Simulation summary

MnInBi2 (I-42d) by DFT-r2SCAN -> E<sub>f</sub> 0.1 eV per atom